Computed values

## (0001) surface of α-quartz SiO2 bearing 9.7 geminal silanols per nm², band of the bend of OH bonded to Si (the lower in wavenumber of 2 such; 3 modes per cell), simulation cell of 1.4 nm²
rev-vdW-DF2 results
remark: not checked against measurements
per-cell infrared absorption intensity for light polarized normal to the surface: 180 km/mol